When pyrrole adsorbed on bare Cu(111) (adsorbed as the whole molecule, 1.14 per square nanometre) is calculated with r2SCAN+rVV10, the shortest bond from adsorbate C to surface Cu is 2.50 Å and the largest change in C-C bond length on adsorption is 0.013 Å.